Computed values

With LDA, we obtain for the Mg-Hf-Zr-In compound Mg3Hf2Zr4In3 (space group P-1) a density of states within about 0.4 eV of the Fermi level of 0.841 states/eV per atom.
With MACE-MPA-0 (machine-learned potential), we obtain for magnesium zinc indium selenide (MgZn2In2Se6) (space group P1) (+2% biaxial strain in the (100) plane) a lowest optical phonon at the zone centre (negative if imaginary) of 42.13 cm⁻¹.
Calculations on the In-La-Cd compound In4LaCd (space group P4/mmm) with LDA (VWN) yield a density of states within about 0.2 eV of the Fermi level of 0.593 states/eV per atom.
With GGA-PBEsol, we obtain for zinc gallium selenide (Zn3Ga2Se6) (space group R3) (+2% uniaxial strain along [0001], other dimensions held) an energy relative to the unstrained cell of 2.956 meV/atom and a uniaxial stress, positive in tension of 1.990 GPa.
With GGA-PBEsol, we obtain for chromium copper selenide (CrCuSe4) (space group P2/m) a formation energy of -0.25 eV per atom.
With r²SCAN, we obtain for ScAlN2 (space group I41/amd) (remark: without LO-TO splitting) a highest zone-center phonon of 654 cm⁻¹.
Calculations on Y3Zr3SbAs5 (space group Cm) with r²SCAN yield a volume of 23.0 Å³ per atom.
With r²SCAN, we obtain for Ga3NPSb (space group P3m1) (+2.25% shear strain between [0001] and [11-20]) a density of states within about 0.2 eV of the Fermi level of 0.146 states/eV per atom, an energy relative to the unstrained cell of 1.121 meV/atom and a shear stress of 0.810 GPa.